First-principles data

sarcopside-type Co3(PO4)2 (space group No. 14) by r²SCAN+U -> net magnetic moment 0.23 μB per atom
TaRu2Au (space group No. 123) by r2SCAN meta-GGA -> permittivity at 633 nm (ε1) 16, permittivity at 633 nm (ε2) 39
Sc6MnCo5 (space group No. 71) by r2SCAN meta-GGA -> formation energy -0.25 eV per atom
Cu2NiF6 (space group C2/c) by r²SCAN+U -> mean Bader charge (Cu) 1.42 e, mean Bader charge (Ni) 1.52 e, mean Bader charge (F) -0.73 e
CaAu2ZnAl2 (space group P-3m1) by r2SCAN meta-GGA -> bulk modulus 78 GPa
ScCrRu2C (space group P4/mmm), 99Ru Mössbauer spectrum by r2SCAN meta-GGA -> isomer shift against Ru metal (Ru) -0.24 mm/s, quadrupole coupling (Ru) 0.52 mm/s, field gradient Vzz (Ru) 6.70 ×10²¹ V/m², field gradient's asymmetry (Ru) 0.86
Ca4GeP (space group P4/mmm) by r2SCAN meta-GGA (remark: metallic, and in good metals electrons carry most of the heat) -> electronic thermal conductivity by Wiedemann Franz at 300 K 13 W/(m K), bulk over shear modulus 1.56, longitudinal sound speed 5.58 km/s, transverse sound speed 3.28 km/s, mean sound speed 3.63 km/s, Debye temperature 354 K, minimum lattice thermal conductivity 0.72 W/(m K)
EuMg2Bi2 (space group No. 164) by r²SCAN+rVV10 -> formation energy -0.72 eV per atom
Na2NiPdH6 (space group No. 225) by r2SCAN meta-GGA -> computed band gap 0.00 eV
Hf3TiSe8 (space group R-3m) by r²SCAN+rVV10 -> mean electron effective mass 0.59 electron masses
Zr3Zn4Ga2 (space group No. 12) by r2SCAN meta-GGA -> mean Bader basin volume (Zr) 15.7 Å³, mean Bader basin volume (Zn) 16.9 Å³, mean Bader basin volume (Ga) 19.5 Å³
Tl3LaPu2Te6 (space group No. 12) by r²SCAN+rVV10 -> electrons per atom (filled shells, Pu 6d) 2.1, electrons per atom (filled shells, Pu 5f) 5.3, band centre from the valence band top (filled shells, Pu 5f) -0.78 eV, electrons per atom (filled shells, Te 5s) 1.6, band centre from the valence band top (filled shells, Te 5s) -10.47 eV, electrons per atom (filled shells, Te 5p) 4.4
SrAs2Se4 (space group No. 1) by r²SCAN+rVV10 -> distance to the next valence band 0.51 eV
Sc6RuIr5 (space group No. 65) by r2SCAN meta-GGA -> colour CIELAB (L*) 77, colour CIELAB (a*) 4, colour CIELAB (b*) 21, colour CIELAB (C*) 22
CuMg2WO6 (space group P1) by r2SCAN meta-GGA -> mean electron effective mass 18.00 electron masses
C12H17NO2S4 (space group No. 2) by r²SCAN+rVV10 -> electrons per atom (filled shells, N 2p) 3.9, band centre from the valence band top (filled shells, N 2p) -3.22 eV, electrons per atom (filled shells, S 3p) 3.1, band centre from the valence band top (filled shells, S 3p) -3.74 eV
Sr2ZnBiN (space group No. 123) by r2SCAN meta-GGA -> resistivity times mean free path along worst axis 94.7 ×10⁻¹⁶ Ω m²
Sc4Mg5In (space group No. 12) by r2SCAN meta-GGA -> volume 22.7 Å³ per atom
Y3NiCu3 (space group C2/m) by r2SCAN meta-GGA -> electrons per atom (filled shells, Y 4d) 2.2, band centre from the Fermi level (filled shells, Y 4d) -2.07 eV, electrons per atom (filled shells, Ni 3d) 8.9, band centre from the Fermi level (filled shells, Ni 3d) -1.77 eV, electrons per atom (filled shells, Cu 3d) 9.7, band centre from the Fermi level (filled shells, Cu 3d) -3.37 eV
YCo4Ge6 (space group No. 121) by r2SCAN meta-GGA -> states at the Fermi level 0.40 per eV per atom
Ra(OH)Br (space group No. 62) by r2SCAN meta-GGA -> nearest neighbours (O–H) 0.96 Å, nearest neighbours (Ra–O) 2.69 Å, nearest neighbours (H–Br) 3.00 Å
orthorhombic LaYbO3 (space group No. 62) by r2SCAN meta-GGA -> mean Bader basin volume (La) 18.8 Å³, mean Bader basin volume (Yb) 11.9 Å³, mean Bader basin volume (O) 14.4 Å³
Sc2TiNi9 (space group P4/mmm) by r2SCAN meta-GGA -> unscreened plasma energy of free electrons 3.36 eV, lowest plasmon 10.96 eV, sunlight absorbed by an opaque piece 40 %, daylight through a 10 nm film 12 %, width of hyperbolic range 0.00 eV, mean interband ε2 from 800 to 2500 nm 25
KI2Br6 (space group No. 15) by r²SCAN+rVV10 -> mean Bader charge (K) 0.88 e, mean Bader charge (I) 0.51 e, mean Bader charge (Br) -0.32 e
Mg5PdAg2 (space group Pbam) by r2SCAN meta-GGA -> absorption of a small sphere in water (400 to 700 nm) 16 μm²/μm³, absorption of a small sphere in water (700 to 1350 nm) 2.8 μm²/μm³
NpOs2 (space group Fd-3m) by r2SCAN meta-GGA -> interband ε2 (0.5 eV) 104, interband ε2 (0.75 eV) 78, interband ε2 (1 eV) 60, interband ε2 (1.25 eV) 53, interband ε2 (1.5 eV) 65, interband ε2 (2 eV) 34
LiAg(NO3)2 (space group C2/c) by r²SCAN shifted to the HSE06 gap -> refractive index at 589 nm (at 27° from c) 1.51, refractive index at 589 nm (along b) 1.92, refractive index at 589 nm (at 42° from a) 1.94
TiCu4ZnAl2 (space group No. 141) by r2SCAN meta-GGA -> nearest neighbours (Cu–Al) 2.57 Å, nearest neighbours (Cu–Zn) 2.57 Å, nearest neighbours (Ti–Cu) 2.58 Å
CsMgSbTe3 (space group Cmc21) by r²SCAN with spin–orbit coupling -> valence spin splitting 18 meV, conduction spin splitting 14 meV, conduction spin splitting coefficient α 0.08 eV Å
C6H12Cl4N2O2Sn (space group No. 2) by r²SCAN+rVV10 shifted to the HSE06 gap -> onset of direct absorption at 1 per μm 5.30 eV, computed onset above band gap 0.15 eV, onset of direct absorption at 10 per μm 5.35 eV, direct absorption at 589 nm 0.00 per μm, efficiency of an ideal solar cell 0.5 μm thick by direct absorption 0.0 %
TlCu2F4 (space group No. 15) by r2SCAN meta-GGA -> states at Fermi level with spin-orbit coupling 0.45 per eV per atom
MgRuSn4 (space group No. 140) by r2SCAN meta-GGA -> reflectance (450 nm) 55 %, reflectance (550 nm) 59 %, reflectance (633 nm) 60 %, reflectance (650 nm) 60 %